Calculated properties

Within SOGGA11, Cs2CoS2F in P-3m1, trigonal (remark: without LO-TO splitting) is found to have a highest-frequency Γ mode without LO–TO splitting of 296 cm⁻¹.

Within DFT (PBEsol), Ba3Sr3As4P2 in P-62m, hexagonal (remark: without LO-TO splitting) is found to have a highest-frequency Γ mode without LO–TO splitting of 366 cm⁻¹.